First-principles data

SrMnRuP2 (I-4m2) by r²SCAN => resistivity × MFP, worst axis 91.6 ×10⁻¹⁶ Ω m²
ScSiSm (No. 139) by r²SCAN => resistivity × MFP, worst axis 64.7 ×10⁻¹⁶ Ω m², current spin polarisation P 64 %
SrRh6B4 (P6/mmm) by r²SCAN => resistivity × MFP, worst axis 24.0 ×10⁻¹⁶ Ω m²
Fe₅RuTa₆ (No. 65) by r²SCAN => resistivity × MFP, worst axis 13.6 ×10⁻¹⁶ Ω m², current spin polarisation P 32 %
GaRhRuSc (No. 47) by r²SCAN => resistivity × MFP, worst axis 12.7 ×10⁻¹⁶ Ω m²
Cu₂EuSi₂ (No. 139) by r²SCAN => resistivity × MFP, worst axis 16.7 ×10⁻¹⁶ Ω m²
AuRh₂Ta (No. 123) by r²SCAN => resistivity × MFP, worst axis 60.8 ×10⁻¹⁶ Ω m²
Ag₂Ba₃P₄ (No. 12) by r2SCAN+rVV10 => resistivity × MFP, worst axis 93.7 ×10⁻¹⁶ Ω m²
LaNiSi₂ (No. 65) by r²SCAN => resistivity × MFP, worst axis 36.4 ×10⁻¹⁶ Ω m²
Pd6AuBi (P4/mmm) by r²SCAN => resistivity × MFP, worst axis 14.4 ×10⁻¹⁶ Ω m²
AgGe₄Pd₃Y₂ (No. 115) by r²SCAN => resistivity × MFP, worst axis 16.4 ×10⁻¹⁶ Ω m²
IrMoRh₂ (No. 40) by r²SCAN => resistivity × MFP, worst axis 10.2 ×10⁻¹⁶ Ω m²
CuGaLaRhSn (No. 129) by r²SCAN => resistivity × MFP, worst axis 34.2 ×10⁻¹⁶ Ω m²
Al₂Pt₈Zn (No. 12) by r²SCAN => resistivity × MFP, worst axis 18.8 ×10⁻¹⁶ Ω m²
LiCaSi2 (Pnma) by r²SCAN => resistivity × MFP, worst axis 47.8 ×10⁻¹⁶ Ω m²
HfTaB3 (Cmcm) by r²SCAN => resistivity × MFP, worst axis 25.9 ×10⁻¹⁶ Ω m²
C₂GaGeTa₄ (No. 187) by r²SCAN => resistivity × MFP, worst axis 35.6 ×10⁻¹⁶ Ω m²
NiP₂RuY (No. 119) by r²SCAN => resistivity × MFP, worst axis 24.5 ×10⁻¹⁶ Ω m²
C₃Mn₂U₂ (No. 12) by r²SCAN => resistivity × MFP, worst axis 62.1 ×10⁻¹⁶ Ω m²
Ag₂Al₂Y (No. 139) by r²SCAN => resistivity × MFP, worst axis 13.8 ×10⁻¹⁶ Ω m²
ScTiZn₂ (No. 123) by r²SCAN => resistivity × MFP, worst axis 24.2 ×10⁻¹⁶ Ω m²
As₂C₃N₃Ti₈ (No. 164) by r²SCAN => resistivity × MFP, worst axis 23.9 ×10⁻¹⁶ Ω m²
AsP₂Sb₃Th₆ (No. 12) by r2SCAN+rVV10 => resistivity × MFP, worst axis 97.3 ×10⁻¹⁶ Ω m²
Ir₂ScSi₂ (No. 139) by r²SCAN => resistivity × MFP, worst axis 19.4 ×10⁻¹⁶ Ω m²
AgGe₂Se₄Sn (No. 42) by r²SCAN => resistivity × MFP, worst axis 33.4 ×10⁻¹⁶ Ω m²
Ba3Pd2Zn4 (C2/m) by r²SCAN => resistivity × MFP, worst axis 34.6 ×10⁻¹⁶ Ω m²
Ag₇Ge₄Sr₃ (No. 12) by r²SCAN => resistivity × MFP, worst axis 45.6 ×10⁻¹⁶ Ω m²
Mn2Pd5Ga (Pbam) by r²SCAN => resistivity × MFP, worst axis 19.0 ×10⁻¹⁶ Ω m², current spin polarisation P 63 %
FeMnRu₂ (No. 44) by r²SCAN => resistivity × MFP, worst axis 18.4 ×10⁻¹⁶ Ω m²
Pd₁₄TaZr (No. 123) by r²SCAN => resistivity × MFP, worst axis 15.2 ×10⁻¹⁶ Ω m²
FeRu₄V₃ (No. 166) by r²SCAN => resistivity × MFP, worst axis 15.4 ×10⁻¹⁶ Ω m², current spin polarisation P -76 %
Fe₈TaTi₃ (No. 160) by r²SCAN => resistivity × MFP, worst axis 15.0 ×10⁻¹⁶ Ω m², current spin polarisation P 4 %